First-principles data

According to PBE+D3(BJ), NaCl-type CsI (+1.5% biaxial strain in the (001) plane) has an energy relative to the unstrained cell of 2.121 meV/atom and a mean in-plane stress, positive in tension of 0.375 GPa.